Calculated properties

When TiPtGa (space group P63/mmc) is calculated with DFT (r2SCAN), the largest atomic magnetic moment is 0.42 μB, the volume magnetization μ0M is 0.00 T, the magnitude of the spin polarisation of the Fermi-level density of states is 0.00 % and the energy by which FM order is favored over the best competing order is -5 meV per magnetic atom.

When LiLa4Zn3 intermetallic (space group I4/mmm, no. 139) is calculated with DFT (r2SCAN) (remark: the magnetic order is undecided), the largest atomic magnetic moment is 0.05 μB, the volume magnetization μ0M is 0.03 T, the magnitude of the spin polarisation of the Fermi-level density of states is 5 % and the energy by which FM order is favored over the best competing order is 1 meV per magnetic atom.

We ran DFT (r2SCAN) on ScCoNi intermetallic (space group Imma, no. 74) and found that its largest atomic magnetic moment is 1.44 μB, its volume magnetization μ0M is 0.31 T, its magnitude of the spin polarisation of the Fermi-level density of states is 44 % and its energy by which FM order is favored over the best competing order is 16 meV per magnetic atom.

When the molybdenum iron silicide Mo20FeSi42 (space group P2, no. 3) is calculated with DFT (r2SCAN) (remark: the magnetic order is undecided), the largest atomic magnetic moment is 1.94 μB, the volume magnetization μ0M is 0.03 T and the energy by which FM order is favored over the best competing order is 0.0 meV per magnetic atom.

When Mg4Fe7Cr(SO4)8F8 (space group P-1, no. 2) is calculated with r²SCAN+U, the largest atomic magnetic moment is 3.50 μB, the volume magnetization μ0M is 0.00 T and the energy by which FM order is favored over the best competing order is -7 meV per magnetic atom.

We ran r²SCANh on the calcium silver zinc oxide Ca7AgZn8O16 (space group Pmn21, no. 31) (remark: the magnetic order is undecided) and found that its largest atomic magnetic moment is 0.38 μB, its volume magnetization μ0M is 0.03 T and its energy by which FM order is favored over the best competing order is 28 meV per magnetic atom.

When Ba8As3Te3 (space group R3) is calculated with DFT (r2SCAN) (remark: the magnetic order is undecided), the largest atomic magnetic moment is 0.04 μB, the volume magnetization μ0M is 0.01 T and the magnitude of the spin polarisation of the Fermi-level density of states is 35 %.

We ran r²SCAN+rVV10 on the titanium tantalum sulfide TiTa3S6 (space group Cmcm, no. 63) (remark: the magnetic order is undecided) and found that its largest atomic magnetic moment is 0.78 μB, its volume magnetization μ0M is 0.00 T, its magnitude of the spin polarisation of the Fermi-level density of states is 55 % and its energy by which FM order is favored over the best competing order is -3 meV per magnetic atom.

When the thallium ruthenium oxide Tl4Ru6O19 (space group R3, no. 146) is calculated with DFT (r2SCAN), the largest atomic magnetic moment is 1.15 μB, the volume magnetization μ0M is 0.01 T, the magnitude of the spin polarisation of the Fermi-level density of states is 36 % and the energy by which FM order is favored over the best competing order is -84 meV per magnetic atom.

When the iron arsenide Fe2As (space group P-62m, no. 189) is calculated with OFR2, the largest atomic magnetic moment is 2.35 μB, the volume magnetization μ0M is 0.99 T, the magnitude of the spin polarisation of the Fermi-level density of states is 66 % and the energy by which FM order is favored over the best competing order is 37 meV per magnetic atom. As measured, Fe2As (Cu2Sb type, P4/nmm) has an ordered moment of 2.05 μB (for Fe, M(II) site).

When the barium chromium vanadium fluoride Ba16CrV7F48 (space group P-1, no. 2) is calculated with r²SCAN+U (remark: the magnetic order is undecided), the largest atomic magnetic moment is 3.09 μB, the volume magnetization μ0M is 0.01 T and the energy by which FM order is favored over the best competing order is 0.0 meV per magnetic atom.

When Co5Au2Al6 intermetallic (space group R-3m, no. 166) is calculated with DFT (r2SCAN), the largest atomic magnetic moment is 1.14 μB, the volume magnetization μ0M is 0.00 T, the magnitude of the spin polarisation of the Fermi-level density of states is 0.00 % and the energy by which FM order is favored over the best competing order is -42 meV per magnetic atom.